Calculated properties

Ba4SnF10 (I4/m, no. 87), (101) slab, 10.3 Å thin film by DFT (r2SCAN) -> valence band maximum below the vacuum level 5.25 eV
V4Mn7NiGa4 (P-43m) by DFT (PBEsol) (remark: doubtful) -> density of electronic states g(E) within roughly 0.4 eV on either side of the Fermi level 0.683 states/eV per atom, spin polarization around the Fermi energy -57.21 %, maximum spin magnetic moment on a single atom 1.231 μ_B, energy of mixing ΔE_mix (reference states: VMn2Ga and VNi2Ga, both in space group Fm-3m) -12.71 meV/atom
D022 niobium trialuminide, substitutional tantalum on the aluminum site (TaAl) (site 2 of 2), substitution level 1/27 by GAM -> density of electronic states g(E) within roughly 0.4 eV on either side of the Fermi level 0.305 states/eV per atom
SrMg2Ag4 (I4/mmm, no. 139) by DFT (r2SCAN) -> lattice parameter a 7.226 angstrom, unit-cell parameter c 5.702 angstrom, D_calc 6.332 g cm⁻³, avg. NN distance rNN 2.859 angstrom, average distance between Sr and its 20 nearest neighbours 3.568 angstrom